Al3 Ga1 In2 N6 [P3m1], under an applied pressure of 5 GPa by PBE => a-axis length 3.247 Å, c-axis length 16.01 Å, density ρ 5.274 g/cm^3, mean NN distance 1.931 Å, shortest Ga nearest-neighbour distance 1.927 Å, distance from Ga to its farthest first-shell neighbor 1.978 Å
Fe7Co4Ni3 [Pm], +2.25% shear strain between [001] and [010] by PBEsol => mean NN distance 2.443 Å, shortest Ni nearest-neighbour distance 2.445 Å, distance from Ni to its farthest first-shell neighbor 2.513 Å